Calculated properties

[PBEsol on HSE06 geometries] monoclinic zirconia (space group P2₁/c), La substituting for Zr (La(Zr)), charge +2, spin 3/2, about C1 symmetry, nucleus: Zr with 7 O at 2.01 to 2.35 Å, 7.51 Å from the atom with the most spin (remark: a lower, rearranged state exists): C_Q(⁹¹Zr) = -42.8 MHz, site spin magnetisation (Voronoi-cell integration) = -0.010 electrons
[hybrid DFT (HSE06)] zircon-type ZrSiO₄, N substituting for O neighboring F substituting for O (N(O)–F(O)), charge -1, spin 1/2, about Cs symmetry, nucleus: Zr with 7 O at 2.15 to 2.32 Å and 1 F at 2.26 Å, with the most spin (remark: not checked against measurements; this charge is never the stable one): C_Q(⁹¹Zr) = -49.1 MHz, η = 0.61
[PBEsol on HSE06 geometries] HZO (HfZrO₄) (space group Pc), W substituting for Hf neighboring C substituting for O (W(Hf)–C(O)), polar orthorhombic phase, Hf and Zr in alternate (001) planes, charge +1, spin 1/2, on the O site with 2 Hf and 1 Zr at a mean 2.11 Å, about C1 symmetry, nucleus: Zr with 6 O at 2.03 to 2.26 Å and 1 C at 2.36 Å, 2.36 Å from the atom with the most spin (remark: not checked against measurements; this charge is never the stable one): C_Q(⁹¹Zr) = -26.7 MHz
[hybrid DFT (HSE06)] low quartz (silica), Zr substituting for Si neighboring Al substituting for Si (Zr(Si)–Al(Si)), charge 0, spin 1/2, about C1 symmetry, nucleus: Zr with 4 O at 1.90 to 2.03 Å, part of the defect, 2.03 Å from the atom with the most spin (remark: HSE06, which gave the structure, may spread the hole too far): C_Q(⁹¹Zr) = -18.1 MHz, η = 0.74, site spin magnetisation (Voronoi-cell integration) = -0.004 electrons, local s-channel spin population (PAW-sphere projection) = -0.002 electrons, p-orbital spin population in the atom's PAW sphere = 0.002 electrons, d-projected spin magnetization within the atom's PAW sphere = -0.009 electrons
[r²SCAN on HSE06 geometries] wurtzite aluminum nitride (space group P6₃mc), native N interstitial neighboring Zr substituting for Al (Nᵢ–Zr(Al)), charge -1, spin 1/2, about C1 symmetry, nucleus: Zr with 5 N at 2.04 to 2.13 Å, part of the defect, 2.04 Å from the atom with the most spin (remark: this charge is never the stable one): C_Q(⁹¹Zr) = -47.4 MHz, site spin magnetisation (Voronoi-cell integration) = -0.006 electrons
[DD-PBE0 on HSE06 geometries] HfO2 (space group Pca21), Ta on Hf's site next to Zr on Hf's site, charge 0, spin 1/2, about C1 symmetry, nucleus: Zr with 7 O at 2.04 to 2.28 Å, part of the defect, 3.77 Å from the atom with the most spin (remark: not checked against measurements; the electron may be partly the host's own): C_Q(⁹¹Zr) = 18.5 MHz